PBEsol+D3 predicts that BeCdSn2P4 (I-4) has a theoretical band gap of 0.8 eV.
r2SCAN gives TiNb₂Al₉ (Fmmm) (P = 10 GPa) a longest distance from Ti to its first shell of neighbours of 2.808 Å and a change in volume of -6.548 %.
r2SCAN predicts that ordered K₀.₇₅Rb₀.₂₅Cl (Cmmm) has a lowest optical phonon at the zone centre (negative if imaginary) of 52.06 cm⁻¹, a mean electronic relative permittivity of 2.248 and a long-wavelength refractive index (mean over directions) of 1.499.
HSE06 gives MgAg2Al2 (C2/m) (+1.2% biaxial strain in the (001) plane) (remark: without LO-TO splitting) a highest zone-center phonon of 311 cm⁻¹.
rev-vdW-DF2 predicts that BaGaAlSe₄ (P4/nbm) ((001)-plane biaxial strain: -0.75%) has a volume of 29 Å³ per atom.
PET-OMAD-S (machine-learned potential) gives Cd2SSe (P63mc) a formation energy of -0.6 eV per atom.
HSE06 gives MgAuZn₂ (I4/mmm) a density of states within about 0.2 eV of the Fermi level of 0.173 states/eV per atom and a mean Fermi velocity of 12.63 10⁵ m/s.
PBEsol predicts that Ga₂Al₃PSb₄ (R3m) ([0001], [11-20] shear strain component = +1.5%) has a theoretical band gap of 0.0 eV.